Computed values

r²SCAN predicts that monoclinic SnP2O7 [P21/c] has an electrons per atom (filled shells, Sn 5s) of 0.6, a band centre from the valence band top (filled shells, Sn 5s) of -8.07 eV, an electrons per atom (filled shells, Sn 5p) of 0.9, a band centre from the valence band top (filled shells, Sn 5p) of -5.47 eV, an electrons per atom (filled shells, P 3p) of 1.1 and a band centre from the valence band top (filled shells, P 3p) of -5.19 eV.

r²SCAN+rVV10 predicts that monoclinic Rb2CaThS4 (rubidium calcium thorium sulfide) [P2/m] has an electrons per atom (filled shells, Rb 4p) of 6.0, a band centre from the valence band top (filled shells, Rb 4p) of -10.01 eV, an electrons per atom (filled shells, Th 6d) of 2.3, an electrons per atom (filled shells, Th 5f) of 0.6, a band centre from the valence band top (filled shells, Th 5f) of -0.87 eV and an electrons per atom (filled shells, S 3p) of 5.0.

r²SCAN+U predicts that triclinic FeLiBO3 [P1] has an electrons per atom (filled shells, Fe 3d) of 6.2, a band centre from the valence band top (filled shells, Fe 3d) of -3.29 eV, an electrons per atom (filled shells, B 2p) of 1.1, a band centre from the valence band top (filled shells, B 2p) of -5.98 eV, an electrons per atom (filled shells, O 2p) of 5.1 and a band centre from the valence band top (filled shells, O 2p) of -4.33 eV.

r²SCAN predicts that orthorhombic RbVO9S2 [P212121] has an electrons per atom (filled shells, Rb 4p) of 6.0, a band centre from the valence band top (filled shells, Rb 4p) of -7.75 eV, an electrons per atom (filled shells, V 3d) of 2.9, a band centre from the valence band top (filled shells, V 3d) of -3.63 eV, an electrons per atom (filled shells, S 3p) of 1.2 and a band centre from the valence band top (filled shells, S 3p) of -5.93 eV.

r²SCAN predicts that tetragonal Y3Ga12Al intermetallic [P4/mmm] has an electrons per atom (filled shells, Y 4d) of 2.4, a band centre from the Fermi level (filled shells, Y 4d) of -2.72 eV, an electrons per atom (filled shells, Ga 4s) of 1.1, a band centre from the Fermi level (filled shells, Ga 4s) of -5.94 eV, an electrons per atom (filled shells, Ga 4p) of 1.9 and a band centre from the Fermi level (filled shells, Ga 4p) of -3.62 eV.

r²SCAN predicts that triclinic Nb2Ga10Ca9Si6O42 [P1] has an electrons per atom (filled shells, Si 3p) of 0.9, a band centre from the valence band top (filled shells, Si 3p) of -3.69 eV, an electrons per atom (filled shells, O 2p) of 5.1 and a band centre from the valence band top (filled shells, O 2p) of -2.08 eV.

r²SCAN predicts that cubic CmPt2 [Fd-3m] has an electrons per atom (filled shells, Cm 6d) of 2.2, a band centre from the Fermi level (filled shells, Cm 6d) of -3.44 eV, an electrons per atom (filled shells, Cm 5f) of 7.1, a band centre from the Fermi level (filled shells, Cm 5f) of -3.69 eV, an electrons per atom (filled shells, Pt 5d) of 8.9 and a band centre from the Fermi level (filled shells, Pt 5d) of -3.60 eV.

r²SCAN+rVV10 predicts that CrGeSe3 [R-3] has an electrons per atom (filled shells, Cr 3d) of 4.7, a band centre from the valence band top (filled shells, Cr 3d) of -1.84 eV, an electrons per atom (filled shells, Ge 4s) of 1.3, a band centre from the valence band top (filled shells, Ge 4s) of -9.12 eV, an electrons per atom (filled shells, Ge 4p) of 2.4 and an electrons per atom (filled shells, Se 4p) of 4.4.